Calculated properties

(11-20) Cs4PBr surface (R-3m), d_slab = 6.2 Å by PBE => mean nearest-neighbor separation 3.415 angstrom, film thickness measured between the outermost atomic centers 3.773 angstrom, separation of the closest pair of atoms 3.320 angstrom
(100) θ-alumina surface, d_slab = 11.5 Å by PBEsol => mean nearest-neighbor separation 1.798 angstrom, film thickness measured between the outermost atomic centers 9.657 angstrom, separation of the closest pair of atoms 1.762 angstrom